{"formula": "Al₃Ca₄Si", "sg": "Pmm2, #25", "case": "neutral interstitial H (Hᵢ), periodic cell with 32 atoms", "xc": "PBEsol", "near-Fermi-level density of states (DOS, window half-width ≈ 0.4 eV) [states/eV per atom]": 0.574}
{"formula": "Ta₃HfC₂As₂", "sg": "P3m1, #156", "case": "(112̄0) slab, slab thickness = 5.0 Å", "xc": "PBEsol", "near-Fermi-level density of states (DOS, window half-width ≈ 0.2 eV) [states/eV per atom]": 0.539}